Calculated properties

According to r2SCAN+rVV10, the reaction Hf(NMe2)4 → C8H23HfN4* + H* (by C-H scission; Hf(NMe2)4 = tetrakis(dimethylamido)hafnium) at a full inhibitor layer of 1,2-ethanedithiol (bound by ethanedithiol → C2H5S2* + ½ H2; 3.2 per nm²), less one molecule per cell, on clean Ru(0001) surface (1.57 nm² cell) has a Bader net atomic charge of the reacting Ru at the saddle point of 0.05 e, a Bader net atomic charge of the reacting C at the saddle point of 0.22 e and a Bader net atomic charge of the reacting H at the saddle point of -0.03 e.